Computed values

Formula & Space group & System & Theory & Result \\
\hline
Ni$_2$IrNa$_3$O$_6$ & C2/m, #12 & - & PBE+U & formation energy per atom -1.52 eV/atom \\
CCr$_2$GaPr & Cmcm & - & PBE & a 3.806 Å; b 10.59 Å; c-axis lattice parameter 7.688 Å \\
rhombohedral BaTiO3 & R3m & -0.5% uniaxial strain along [0001] & PET-MAD-S 1.6 (machine-learned potential) & E$_{strain}$ 0.227 meV/atom; applied uniaxial stress (σ > 0 for tension) -1.139 GPa \\
Cu3Au-type NiPt$_3$ & - & - & EAM (force field) & speed of sound (longitudinal, polycrystalline) 4.348 km s⁻¹; transverse acoustic velocity v$_T$ in polycrystalline form 1.963 km s⁻¹; θ$_D$^el 274.2 K \\